[r2SCAN with HSE06 band edges] tetragonal Au2O4Sr (space group I41/a), Au vacancy (V_Au), in equilibrium with the competing phases the host would decompose into: defect formation energy at mid-gap = 4.27 eV
[r2SCAN+rVV10] C22H24N4NiO8 (space group P-1), neutral O vacancy, site 2i at 0.16 0.53 0.09, O-rich: formation energy without structural relaxation = 6.38 eV, ΔM_net = 0.0 μB
[HSE06] monoclinic AgAlO8S2(001) surface (space group C2/m), outermost layer half a plane of Ag, subsurface O, from the bulk band edges: IP = 6.8 eV
[r2SCAN+rVV10] Al4SbAs3 (space group P-43m), (210) surface, ending in half a plane of SbAs over Al: out-of-plane displacement of outer antimony atoms (positive away from the slab centre) = -0.05 angstrom, out-of-plane displacement of outer arsenic atoms (positive away from the slab centre) = 0.15 angstrom
[r2SCAN+rVV10] tetragonal AgClO4Pb4(110) surface (space group P4/n), outermost layer Pb, subsurface O: out-of-plane displacement of outer lead atoms (positive away from the slab centre) = -0.32 angstrom
[r2SCAN+U] monoclinic F5FeSr(001) surface (space group P21/c), outermost layer F, subsurface F and F: surface formation energy = 0.4 J m⁻²
[r²SCAN] tetragonal AlCu2GaSe4(001) surface (space group I-42m), outermost layer half a plane of Cu, subsurface 2 Se: out-of-plane displacement of outer copper atoms (positive away from the slab centre) = -1.14 angstrom
[HSE06] tetragonal BH4Na (space group P42/nmc), Mg-for-Na substitution (Mg_Na) (remark: further charges may be stable): trap level Et − Ev (−/+) = 6.03 eV, trap depth Ec − Et (−/+) = 1.59 eV
[r²SCAN] tetragonal PW3(110) surface (space group I-42m), outermost layer W, subsurface 2 W: surface formation energy = 1.8 J m⁻²
[HSE06] triclinic HInO4Se(010) surface (space group P-1), outermost layer 2 O, subsurface Se, from the bulk band edges: IP = 7.9 eV
[r2SCAN+rVV10 with HSE06 band edges] tetragonal CuIn3P2Te2 (space group P-4m2), Sn-for-In substitution (Sn_In), 1d site at (0, 0, 0.5), at the chemical potential limit giving the lowest defect formation energy: defect formation energy at mid-gap = 0.60 eV
[r²SCAN] orthorhombic AlBiO4(010) surface (space group Cmmm), outermost layer O, subsurface BiAlO2: out-of-plane displacement of outer oxygen atoms (positive away from the slab centre) = 0.06 angstrom